{"formula": "Ga2CrS4", "sg": "P-1", "case": "at 600 K", "xc": "r²SCAN+rVV10", "median phonon group velocity (heat-carrying modes, minimum-κ direction) [km/s]": 1.8, "median lifetime of the phonons responsible for heat conduction along the hardest heat-flow direction [ps]": 46}